First-principles data

| Crystal | Space group | Case | Functional | Remark | Result |
|---|---|---|---|---|---|
| Zr-Rh compound Zr3Rh | I-42m | (001) slab | r²SCAN | - | work function φ 3.22 eV |
| Zr2CN | R-3m | - | r²SCAN, from the optical spectrum | - | plasma frequency of the Drude term 6.58 eV |
| Nd2Ni2Ga | Immm | - | r²SCAN, with independent particles | - | k_film(193 nm) 1.97; refractive index n of the film at 193 nm 1.24 |
| α-BeO | - | - | Kwant, on bands from HSE06 with spin-orbit coupling | or more | tunnelling resistance at zero bias 5 log₁₀ of Ω cm² |